DFT results

Q: What does r2SCAN meta-GGA give for Mg migration by the interstitial mechanism in Ti2AlC [P63/mmc]?
A: The magnetic moment of Mg at the transition state is 0 μ_B, the transition-state relaxation volume is 16.4 Å^3, the nearest magnesium-aluminum distance at the transition state is 2.41 Å and the nearest magnesium-titanium distance at the transition state is 2.81 Å.